DFT results

| compound | symmetry | case | method | result |
|---|---|---|---|---|
| hexagonal CaCuP | P6₃/mmc | ε_biax = +1.5% in the (0001) plane, all other strains zero | PET-MAD-S 1.6 (machine-learned potential) | energy relative to the unstrained cell 5.629 meV/atom; mean in-plane stress, positive in tension 3.181 GPa |
| Cd5ZnSSe5 | Pm | +1.2% uniaxial strain along [010] | SevenNet-l3i5 (machine-learned potential) | energy relative to the unstrained cell 0.549 meV/atom; uniaxial stress, positive in tension 0.510 GPa |
| tetragonal Sn₂Si₃Ge₅ | I4̄m2 | [110] axis strained uniaxially by -1.6% | SevenNet-l3i5 (machine-learned potential) | energy relative to the unstrained cell 1.263 meV/atom; uniaxial stress, positive in tension -1.002 GPa |
| tetragonal Hf₂CoPt₃Si₄ | P4̄m2 | (001) biaxial strain, ε = +4.5% | MACE-MPA-0 (machine-learned potential) | energy relative to the unstrained cell 33.47 meV/atom; mean in-plane stress, positive in tension 6.988 GPa |